DFT results

Q: What does ωB97X-D3(BJ) give for the gas-phase oxidative addition Ru(CH3)Cp(CO) + SiH2Cl2 → RuH(SiHCl2)(CH3)Cp(CO) (remark: the bond is only partly broken in the product)?
A: The Hirshfeld charge on Ru in the product is 0.31 e.

Task: estimate the ωB97X-D3(BJ) result for the addition channel of the gas-phase RuO4 + NH3 reaction leading to RuO2(NH2O)(OH).
Answer: Hirshfeld charge on Ru in the product 0.87 e and Hirshfeld charge on N in the product -0.16 e

Task: estimate the ωB97X-D3(BJ) result for Ru(CO)4 + CH4 → RuH(CH3)(CO)4 (gas phase, oxidative addition).
Answer: Hirshfeld charge on Ru in the product 0.24 e

Q: What does ωB97X-D3(BJ) give for the gas-phase oxidative addition Ru(C2H5)Cp(CO) + HCl → RuH(C2H5)CpCl(CO) (remark: a species has a lower, rearranged form)?
A: The Hirshfeld charge on Ru in the product is 0.38 e.